Computed values

Cd₃SeTe₂ (I-4m2) by r2SCAN+rVV10 -> net magnetic moment μ 0.00 μB per atom
KCuTiTe3 (Cmcm) by r2SCAN+rVV10 -> net magnetic moment μ 0.00 μB per atom
α-BaP₂Zn₂ by r2SCAN+rVV10 -> net magnetic moment μ 0.00 μB per atom
AgAl₂CuSe₄ (I-42m) by r2SCAN meta-GGA -> net magnetic moment μ 0.00 μB per atom
BaPt2In3 (P6/mmm) by r2SCAN meta-GGA -> net magnetic moment μ 0.00 μB per atom
Sr2Pd3As3 (Immm) by r2SCAN meta-GGA -> net magnetic moment μ 0.00 μB per atom
LaGa2 (P6/mmm) by r2SCAN meta-GGA -> net magnetic moment μ 0.00 μB per atom
Cs2CaBr4 (I4/mmm) by r2SCAN meta-GGA -> net magnetic moment μ 0.00 μB per atom
Al₂O₆W (P-31m) by r2SCAN meta-GGA -> net magnetic moment μ 0.00 μB per atom
CuPtSbS2 (Cmc21) by r2SCAN meta-GGA -> net magnetic moment μ 0.00 μB per atom
Ag₇In₆ (R-3m) by r2SCAN meta-GGA -> net magnetic moment μ 0.00 μB per atom
BiTe₃Y₄ (R-3m) by r2SCAN+rVV10 -> net magnetic moment μ 0.00 μB per atom